First-principles data

## an O vacancy with added H near the interface of amorphous SiO2 on amorphous InGaZnO4 (model 2), 0.4 Å into the amorphous SiO2 from interface 1
r2SCAN meta-GGA results
remark: one site in one model; includes a wider rearrangement of the stack; the passivant doesn't stay bonded at the defect; an unsure charge correction; its depth differs with its charge; not checked against measurements
energy gain on capture of a free H atom (positive if bound), Fermi level at the a-InGaZnO4 valence band maximum: 5.24 eV
binding energy Eb referenced to an isolated H atom, positive for a bound state, for the Fermi level at the middle of the amorphous InGaZnO4 band gap: 4.46 eV